| Crystal | Case | Functional | Remark | Ionisation energy minus that of the adsorbate-free film (taken from the bulk valence band edge, mean of both sides) [eV] |
|---|---|---|---|---|
| a free-standing (011) film of 6 cation layers cut from polar orthorhombic (Pca21) HfO2 | polar axis c, with 1 × (OH⁻ added on the positive face and H⁺ added on the negative face) per 37 Å² cell | one-shot HSE06 on r2SCAN+rVV10 orbitals and geometries | not checked against measurements; sensitive to the arrangement of H | 0.18 |